Computed values

At the HSE06-D3(BJ)//r2SCAN+rVV10 level, the reaction O-H* + HfCp(NMe2)3 → O-Hf(C5H5)(NMe2)2* + HNMe2 (HfCp(NMe2)3 = (cyclopentadienyl)tris(dimethylamido)hafnium) at a full inhibitor layer of bis(dimethylamino)dimethylsilane (bound by SiMe2(NMe2)2 + H* → SiC4H12N* + C2H7N; 2.1 per nm²), less one molecule per cell, on amorphous SiO2 surface with an OH density of 4.1 nm⁻² (1.45 nm² supercell) (remark: not checked against measurements; one patch of a glass that a learned potential made; the reference layer relaxed to a lower form; the slab has a lower form) shows an energy of the transition state with respect to the separated reactants of -0.81 eV, a reaction barrier from the adsorbed state of 0.14 eV, a TS energy on the inhibited surface relative to that on the uninhibited surface, each at its best site of 0.85 eV, an E(adsorbed products) − E(separated reactants) of -1.92 eV and a reaction energy from the separated reactants to the separated products of -1.53 eV.
According to rev-vdW-DF2//r2SCAN+rVV10, the reaction Hf(OtBu)4 → C16H35HfO4* + H* (by C-H scission; Hf(OtBu)4 = tetrakis(tert-butoxo)hafnium) at a full inhibitor layer of pyridine (bound by pyridine → C5H4N* + ½ H2; 4.7 per nm²), less one molecule per cell, on bare (110) face of tungsten (1.48 nm² supercell) (remark: not checked against measurements; the inhibitors move aside, over an unknown barrier) has an energy of the transition state with respect to the separated reactants of 0.49 eV, a reaction barrier from the adsorbed state of 1.63 eV, a TS energy on the inhibited surface relative to that on the uninhibited surface, each at its best site of 2.71 eV and an E(adsorbed products) − E(separated reactants) of 0.14 eV.
According to r2SCAN+rVV10, the reaction [C6H17N2Si]* + Hf(NEtMe)4 → NEtMe* + [C6H17N2Si]Hf(NEtMe)3* (Hf(NEtMe)4 = tetrakis(ethylmethylamido)hafnium) at a full inhibitor layer of bis(dimethylamino)dimethylsilane (bound by SiMe2(NMe2)2 → SiC6H17N2* + ½ H2; 1.9 per nm²), less one molecule per cell, on bare Ru(0001) (1.57 nm² cell) (remark: not checked against measurements; from a constrained structure, not a true saddle) has an energy of the transition state with respect to the separated reactants of 1.36 eV and a reaction barrier from the adsorbed state of 2.79 eV.
According to HSE06-D3(BJ)//r2SCAN+rVV10, the reaction O-H* + HBpin → O-B(pin)* + H2 (HBpin = pinacolborane) on amorphous Al2O3 with 7.2 OH per nm² (1.11 nm² cell) (remark: r2SCAN+rVV10 missed its lab check on barriers; a higher saddle may lie on the way; one patch of a glass that a learned potential made; other bonds change too; the slab has a lower form) has an energy of the transition state with respect to the separated reactants of -0.52 eV.
At the HSE06-D3(BJ)//r2SCAN+rVV10 level, the reaction [C5H9O2]* + MoO2Cl2 → Cl* + [C5H9O2]MoO2Cl at a full inhibitor layer of pivalic acid (bound by tBuCOOH + NH2* → C5H9O2* + NH3; 3.4 per nm²), less one molecule per cell, on a-Si3N4 with an areal density of 4.3 per nm² for NH2 and 4.3 per nm² for NH (1.16 nm² supercell) (remark: not checked against measurements; from a constrained structure, not a true saddle; its edge-sharing tetrahedra may be unusually reactive; one patch of a glass that a learned potential made; the slab has a lower form) shows an energy of the transition state with respect to the separated reactants of 0.30 eV and a reaction barrier from the adsorbed state of 1.46 eV.
According to HSE06-D3(BJ)//r2SCAN+rVV10, the reaction O-H* + HfCp(NMe2)3 → O-Hf(C5H5)(NMe2)2* + HNMe2 (HfCp(NMe2)3 = (cyclopentadienyl)tris(dimethylamido)hafnium) at a full inhibitor layer of aniline (bound by aniline + OH* → C6H6N* + H2O; 4.2 per nm²) on amorphous HfO2 surface with an OH density of 6.7 nm⁻² (1.19 nm² supercell) (remark: not checked against measurements; a surface atom is drawn up, over an unknown barrier; an unconfirmed saddle; one patch of a glass that a learned potential made) has an energy of the transition state with respect to the separated reactants of 1.73 eV, a reaction barrier from the adsorbed state of 2.52 eV and a TS energy on the inhibited surface relative to that on the uninhibited surface, each at its best site of 3.48 eV.